First-principles data

β-Si3N4(0001) with a mixed termination of 6.0 NH2 nm⁻² and 6.0 NH nm⁻², etch step (*N)SiF3 + H2S(g) → *NH + SiF3(SH)(g) (H2S breaking the last Si-N back bond; once the site has reacted with 2 HF; the site also has a dative bond), 1.50 nm² surface cell by HSE06-D3(BJ)//r2SCAN+rVV10 (remark: not checked against measurements; the reference surface relaxed to a lower form) -> adsorption energy E_ads before reaction (negative = exothermic) -0.40 eV
α-cristobalite SiO2(101) slab with single (Q3) silanols at a coverage of 4.9 nm⁻², C atom (in C12H29O4Zr; bonded to H, O and 2 C; C-O 1.46 Å, C-C 1.51 Å) of reacted Zr(OiPr)4 (turned into C12H29O4Zr (with H from the slab, on O)), θ = 0.61 nm⁻² by r2SCAN ΔSCF on r2SCAN+rVV10 geometries (remark: its lab check passed, but had no case like this; other products may be lower) -> C 1s core-level binding energy (CLBE, from the surface's pre-adsorption vacuum level, aligned to one measured peak) 292.00 eV
Ga2O3 with an amorphous structure, O atom (bonded to 3 Ga; 2.59 Å from the defect) at interstitial H (charge +1; as a hydroxyl; nearest metals Ga at 2.5 Å, Ga at 2.5 Å, Ga at 2.7 Å, Ga at 2.9 Å and Ga at 3.1 Å) by HSE06 on r2SCAN geometries (remark: such values missed their lab check; a learned potential made the glass) -> ¹⁷O quadrupole coupling constant (C_Q) 5.43 MHz
alpha-Al2O3 [R-3c, no. 167], Si replacing Al next to interstitial O, charge -1, C1 symmetry, local vibrational mode: the highest of 2 by HSE06 at r2SCAN's lattice (remark: its lab check passed, but had no case like this) -> harmonic mode frequency ω (80-site supercell, Brillouin zone sampled at one point) 993 cm⁻¹
*Al(CH2CHCH2)(C2H5)2 → *Al(CH2CHCH2)(C2H5) + *C2H5 on the Al-terminated (10-11) facet of Ni2Al3 by harmonic transition-state theory on r2SCAN+rVV10//rev-vdW-DF2 (remark: the same calculation in rev-vdW-DF2 missed its lab check on barriers; the barrier may be too low, as DFT didn't follow the whole path) -> log₁₀ of the forward rate constant kf (s⁻¹) at 200 °C 9.6, log₁₀ of the forward rate constant kf (s⁻¹) at 300 °C 10.1, log₁₀ of the forward rate constant kf (s⁻¹) at 400 °C 10.4, log10 of the reverse reaction rate per site in s⁻¹ at unit coverages and 300 °C 4.6, log₁₀ of the surface reaction probability per collision from the gas phase at 300 °C 0.0
monoclinic ZrO2, C interstitial defect, total spin moment of 1 μB in the -1 charge state and 0 μB in the -2 charge state, with a metastable structure in the -1 charge state by HISS (remark: one charge is never the lowest (negative U); the host also self-traps holes; such values missed their lab check) -> photon energy of vertical emission on hole capture at charge -2, if radiative 2.69 eV, vertical valence-band-to-defect transition energy, initial charge -1 5.06 eV
WO3 [P2_1/c, no. 14], Cd replacing W by HSE06 (remark: a charge may not be stable; the host's gap is unsure) -> trap level Et − Ev (3+/2+) 0.89 eV, trap depth Ec − Et (3+/2+) 2.28 eV, trap level Et − Ev (2+/+) 1.35 eV, trap depth Ec − Et (2+/+) 1.81 eV, trap level Et − Ev (+/0) 1.44 eV, trap depth Ec − Et (+/0) 1.72 eV
gaseous SbH(N(CH3)2)2 by ωB97X-D3(BJ) -> molecular dipole moment 0.92 D
W2C [P-31m], Ge on C's site, the lowest of the inequivalent sites by r2SCAN (remark: not checked against measurements) -> dissolution energy of Ge with bulk Ge and diamond as reference states 4.66 eV
Re at the bcc W Σ5 (310)[001] symmetric tilt GB, energetically preferred site, 0.79 nm² of boundary area per solute atom by r2SCAN -> solute-to-nearest-W distance for the Re solute 2.55 Å, Bader charge on the Re solute atom -0.64 e, V_Voronoi of the Re solute 16.6 Å^3
the reaction Ni(CH3N(CH3)CH2C(CH3)O)(dmap)* → Ni(dmap)* + CH3N(CH3)CH2C(CH3)O* on Ni(111), dmap: 1-dimethylamino-2-propoxide by r2SCAN+rVV10//rev-vdW-DF2 (remark: the same calculation in rev-vdW-DF2 missed its lab check; no saddle was found on the path) -> barrier along the proposed path, relative to the adsorbed reactant 0.53 eV
V-doped Σ11 (113)[1-10] symmetric tilt grain boundary in fcc Rh, substitutional at the most compressed Rh site, one solute per 0.84 nm² by r2SCAN (remark: this method missed its lab check) -> ΔE_seg (bulk Rh substitutional reference, negative = exothermic segregation) 0.01 eV
non-crystalline In-Ga oxide of metal composition In:Ga = 1:5, O atom (bonded to 2 In and 2 Ga at 1.93 to 2.24 Å), quenched structure 8, no defects by r2SCAN with semicore states (remark: such values missed their lab check; a learned potential made the glass) -> ¹⁷O quadrupole coupling constant (C_Q) -1.94 MHz
F at the Ir(111)/N-terminated wurtzite AlN(000-1) coincidence interface, A = 0.77 nm² per solute, coincidence lattice of 4:3 surface meshes, azimuthal rotation 30°, AlN strained by 1% and 1% by r2SCAN (remark: this method missed its lab check; an idealized interface, with no sites tried inside the AlN; a lower, rearranged form isn't counted; a lower, rearranged form on a fracture surface isn't counted; the fracture surfaces are metastable; includes a transfer of charge that parted faces wouldn't have) -> Rice-Wang change in work of separation per solute atom, solute on the AlN fracture surface (negative if embrittling) -0.83 eV, change in work of separation per unit area, solute on the AlN fracture surface -0.17 J/m^2
wurtzite GaN [P63mc], Be on Ga's site next to Mg on Ga's site, charge -1, spin 1/2, about C1 symmetry, nucleus: Ga with 4 N at 1.93 to 1.97 Å, 1.97 Å from the atom with the most spin by DD-PBE0 on HSE06 geometries -> e²qQ/h for ⁶⁹Ga 7.60 MHz, spin density integrated over the atom's Voronoi cell -0.005 electrons
zinc-blende GaSb [F-43m], interstitial Pd, with the pure elements as reservoirs by HSE06 (remark: an unsure finite-size correction; a lower state may be missing; a hybrid suits this metal reservoir poorly; not checked against measurements) -> formation energy with the Fermi level at midgap 0.23 eV, ground-state defect charge for EF − EV = Eg/2 0.00 e, formation energy (charge 0, Fermi level at VBM) 0.23 eV
Bi/Ir(111) (single adatom, B step, triangular microfacet) by transition-state theory on PBEsol with r2SCAN+rVV10's prefactor (remark: the same calculation in r2SCAN+rVV10 missed its lab check on barriers) -> periphery-diffusion hopping rate per path along the foot of the step at 25 °C 24 s⁻¹, periphery-diffusion hopping rate per path along the foot of the step at 100 °C 3300 s⁻¹, periphery-diffusion hopping rate per path along the foot of the step at 250 °C 920000 s⁻¹, periphery-diffusion hopping rate per path along the foot of the step at 400 °C 2.1e+07 s⁻¹
6-layer WSe2 in AbA BcB AbA CaC AbA BcB stacking, stacking written from the bottom layer up, anion sites capitalized by r2SCAN+rVV10 (remark: not checked against measurements) -> valence band maximum at the Γ point with respect to the top-surface vacuum level -5.097 eV, fraction of the VBM probability density in layer 1 from the bottom 8 %, fraction of the VBM probability density in layer 2 from the bottom 33 %, fraction of the VBM probability density in layer 3 from the bottom 32 %, fraction of the VBM probability density in layer 4 from the bottom 17 %, fraction of the VBM probability density in layer 5 from the bottom 9 %
AlN(10-10) with NH2 on every surface Al and H on every surface N, one per atom, reaction N-H* + SiCl4 → N-SiCl3* + HCl (first ligand exchange), 0.93 nm² surface cell by transition-state theory on rev-vdW-DF2//r2SCAN+rVV10 (remark: r2SCAN+rVV10 missed its lab check on barriers; the products lie above the transition state; the saddle may be that of another motion) -> log₁₀ of the rate of crossing the barrier from the gas, per free site, in s⁻¹, at p = 1 Torr and T = 100 °C 3.5, log₁₀ of the rate of crossing the barrier from the gas, per free site, in s⁻¹, at p = 1 Torr and T = 200 °C 2.7, log₁₀ of the rate of crossing the barrier from the gas, per free site, in s⁻¹, at p = 1 Torr and T = 300 °C 2.1, log₁₀ of the rate of crossing the barrier from the gas, per free site, in s⁻¹, at p = 1 Torr and T = 400 °C 1.8, base-10 logarithm of the rate constant (s⁻¹) at 100 °C, with the adsorbed state as the initial state 6.5, base-10 logarithm of the rate constant (s⁻¹) at 200 °C, with the adsorbed state as the initial state 7.8
non-crystalline In-Zn oxide of metal composition In:Zn = 1:5, Zn atom (with a share of the trapped electrons; neighbours O at 1.95, 1.95 and 2.25 Å; nearest metal Zn at 2.35 Å; 2.14 Å from the defect) at an O vacancy holding one H (charge -1; as H on metal; the missing O was bonded to 1 In and 3 Zn; nearest metals Zn at 1.9 Å, Zn at 2.0 Å, Zn at 2.1 Å, In at 2.6 Å and Zn at 3.1 Å) by r2SCAN ΔSCF (remark: not checked against measurements; a learned potential made the glass; metals trap two of the electrons, and in HSE06 such forms are almost never as stable as charge +1; without the cell's charged background, about 0.2 eV higher per unit of positive charge) -> XPS chemical shift ΔEb of the Zn 2p level relative to its mean in the defect-free film 0.28 eV
perovskite SrZrO3 with 1 Bi for Sr and 1 Li for Sr in 8 formula units, lowest arrangement found, stress-free, space group Pm, pseudocubic axes a ≤ b ≤ c by LDA (remark: not checked against measurements; the cell is polar, so this may be a frozen ferroelectric's response; includes local shifts around the defects) -> point-charge polarization with formal ionic charges 12.0 μC/cm²
pristine rutile SnO2(110) after adsorption of 2.3 HBr/nm², 1.29 nm² surface cell by r2SCAN+rVV10 (remark: sensitive to the slab's thickness) -> HOMO level of the slab's upper half relative to vacuum -7.84 eV, lowest empty level of the top half of the slab, measured from vacuum -5.63 eV
Cl-modified hydroxylated m-HfO2(-111) (2.3 terminal + 2.3 bridging OH/nm², 3.1 OH/nm² replaced by Cl), recoil ejection of Hf from the surface, 0 K, 1.31 nm² cell, Hf kicked outward along the normal, 5 Hf-O and 2 Hf-Cl bonds to the surface, 1.83 Å below the topmost atom by r2SCAN molecular dynamics (remark: not checked against measurements) -> estimated residual outward kinetic energy of HfCl2O after escape, for a recoil energy of 20.13 eV 0.64 eV, estimated residual outward kinetic energy of HfCl2O after escape, for a recoil energy of 22.06 eV 3.50 eV, estimated residual outward kinetic energy of HfCl2O after escape, for a recoil energy of 34.59 eV 13.16 eV
interstitial O near the interface of amorphous SiO2 on amorphous InGaZnO4, 5.1 Å into the amorphous InGaZnO4 from interface 1, bonded to 1 O at charge +2, bonded to 1 Ga + 1 In + 1 Zn at charge 0, Fermi level at the VBM of amorphous InGaZnO4, against O2 molecules by r2SCAN (remark: one site in one model; includes a wider rearrangement of the stack; not converged with the cell's size; its depth differs with its charge; not checked against measurements) -> E_form(q = +2) -0.29 eV
ordered In0.25Al0.75P [P-43m, no. 215], Zr replacing Al, ordered phase of the alloy by r2SCAN with HSE06 band edges (remark: a further charge may be stable; this method missed its lab check) -> maximum stable charge state, q_max 1 e, q_min (lowest stable charge state) 0.00 e
TiSi [Pnma, no. 62], Zr diffusing by the vacancy mechanism, Ti-site substitution plus Ti vacancy, b < c < a cell convention by r2SCAN -> net Bader charge of the Zr atom in the transition state 1.35 e, μ(Zr) at the transition state 0 Bohr magnetons, defect relaxation volume in the saddle-point configuration 12.9 Å^3, nearest zirconium-silicon distance at the transition state 2.63 Å, nearest zirconium-titanium distance at the transition state 3.22 Å
the gas-phase protolysis Rh(CH2CHCH2)3 + HBr → Rh(CH2CHCH2)2Br + CH3CHCH2 by ωB97X-D3(BJ) -> change in entropy from reactants to products at 298 K and 1 bar 55.5 J/(mol K), zero-point energy difference (products minus reactants) 7.8 kJ/mol
amorphous oxide with a metal composition of In:Ga:Zn = 1:2:1, Ga atom (bonded to 5 O; 3.68 Å from the defect) at an O vacancy (charge 0; the missing O was bonded to 2 Ga and 1 Zn; nearest metals Zn at 1.6 Å, Ga at 1.7 Å, Ga at 2.3 Å, Ga at 2.8 Å and Zn at 3.7 Å) by r2SCAN (remark: such values missed their lab check; a learned potential made the glass) -> NQCC C_Q for Ga-71 -11.5 MHz, ηQ 0.73
zinc-blende GaAs [F-43m], Sn on As's site, charge 0, spin 1/2, about C1 symmetry, nucleus: Ga with 3 As at 2.45 to 2.46 Å and 1 Sn at 2.54 Å, 2.54 Å from the atom with the most spin by r2SCAN on HSE06 geometries (remark: probably depends on the cell's size; sensitive to the k-mesh) -> spin density integrated over the atom's Voronoi cell 0.000 electrons
reaction Si3H8* → SiH3SiH2* + SiH3* on Si-terminated TaSi2(10-12) precovered with 3.9 N(CH3)2 per nm², surface cell area 1.53 nm² by harmonic transition-state theory on optB88-vdW//rev-vdW-DF2 (remark: the same calculation in rev-vdW-DF2 missed its lab check on clean surfaces' barriers; the surface itself rearranges; the layer rearranges into a higher form than its reference, and a lower one may exist; only an estimate, as no saddle converged) -> log10 of the reactive sticking coefficient at 300 °C, neglecting site blocking by the layer -14.6
amorphous In-Ga oxide (In:Ga = 3:1), O atom (bonded to 2 In and 2 Ga; 2.70 Å from the defect) at interstitial H (charge -1; as H on metal; nearest metals Ga at 1.6 Å, Ga at 2.9 Å, In at 2.9 Å, In at 3.0 Å and Ga at 3.2 Å) by HSE06 on r2SCAN geometries (remark: such values missed their lab check; a learned potential made the glass; usually not the lowest form at this charge) -> ¹⁷O quadrupole coupling constant (C_Q) -3.01 MHz
the aqueous reaction HF + Si(OH)3(CH2Si(OH)3) → Si(OH)3(CH3) + SiF(OH)3, undissociated molecules at 1 mol/L in pure water, no explicit solvent by ωB97M-V/C-PCM//B3LYP-D4 (remark: checked against only a few measurements) -> reaction Gibbs energy ΔrG at 25 °C -127.6 kJ/mol